Calculations on SbAsP2 (P1) with SevenNet-l3i5+D3(BJ) (machine-learned potential) yield a formation energy from the elements of 0.0 eV per atom. With PBE, we obtain for Ti3Pt2NiGe3 (I-4m2) a formation energy from the elements of -0.8 eV per atom. Calculations on SnSiO4 (P21) with SevenNet-l3i5 (machine-learned potential) yield a formation energy from the elements of -2.0 eV per atom. Calculations on AlGa3F12 (Im-3m) with PET-MAD-S 1.6 (machine-learned potential) yield a formation energy from the elements of -3.1 eV per atom. Calculations on Pt6Se5STe6 (P31m) with r²SCAN+D3(BJ) yield a formation energy from the elements of -0.4 eV per atom. Calculations on Ga2Te5 (I4/m) with vdW-DF-C09 yield a formation energy from the elements of -0.2 eV per atom. Calculations on Ti2OS2 (P-6m2) with PBE (remark: doubtful: it includes the strain energy of another functional's geometry) yield a formation energy from the elements of -1.9 eV per atom. Calculations on Li4Sc2BiSbS8 (P-1) with MACE-MPA-0 (machine-learned potential) yield a formation energy from the elements of -1.2 eV per atom. Calculations on ZrVTe3S5 (P1) with TPSS (remark: doubtful: it includes the strain energy of another functional's geometry) yield a formation energy from the elements of -0.5 eV per atom. With PET-OMat-S (machine-learned potential), we obtain for Mn2ZnS3 (Immm) (remark: not the ground state) a formation energy from the elements of -0.5 eV per atom. With PBE+D3(BJ), we obtain for W4S3O5 (Cm) a formation energy from the elements of -1.5 eV per atom. Calculations on Sn7Si (P-43m) with r²SCAN+rVV10 (remark: doubtful: it includes the strain energy of another functional's geometry) yield a formation energy from the elements of 0.1 eV per atom.